{"compound": "Bi2VAsO8", "space_group": "I-4", "method": "PBE", "unit-cell edge length a [Å]": 5.167, "cell length c [Å]": 11.82, "density [g/cm³]": 7.070, "average nearest-neighbor distance [Å]": 1.858}